PdHgF6 (R-3) by hybrid DFT (HSE06) → computed VBM–CBM gap 3.62 eV